DFT results

Q: What does ωB97M-V//ωB97X-D3(BJ) give for the gas-phase protolysis Al(CH3)3 + CH3CH(CH3)OH → Al(CH3CH(CH3)O)(CH3)2 + CH4?
A: The reaction enthalpy at 298 K is -146.7 kJ/mol, the Gibbs energy of reaction at 100 °C and 1 bar is -137.3 kJ/mol, the Gibbs energy of reaction at 200 °C and 1 bar is -134.0 kJ/mol, the Gibbs energy of reaction at 300 °C and 1 bar is -130.5 kJ/mol and the Gibbs energy of reaction at 400 °C and 1 bar is -126.9 kJ/mol.

Q: What does r2SCAN-D4//PBE0-D3(BJ) give for the gas-phase reaction Al(CH3CH(CH2)CH3)2(CH3O) → Al(CH3O) + CH3CH(CH3)CH2CH2CH(CH3)CH3 (remark: not checked against measurements)?
A: The reaction enthalpy at 298 K is 96.7 kJ/mol.

Q: What does ωB97M(2)//PBE0-D3(BJ) give for the gas-phase reaction Cu(thd)2 + NH3 → Cu(NH2)(thd) + Hthd (thd: 2,2,6,6-tetramethyl-3,5-heptanedionato) (remark: not checked against measurements)?
A: The reaction enthalpy at 298 K is 106.9 kJ/mol.

Task: estimate the CCSD(T)//PBE0-D3(BJ) result for the gas-phase reaction TiCp(OMe)3 + SiH4 → TiCpH(OMe)2 + SiH3(OMe) (remark: not checked against measurements).
Answer: reaction enthalpy at 298 K 38.2 kJ/mol